First-principles data

rhombohedral ordered Ga₀.₈Al₀.₂P₀.₈As₀.₂ (#160) by DFT-LDA -> volume 20.4 Å³/atom
rhombohedral ordered In₀.₅Ga₀.₅P₀.₅As₀.₅ (#160), biaxially strained by -2.4% in the (0001) plane by DFT-LDA -> volume 22.6 Å³/atom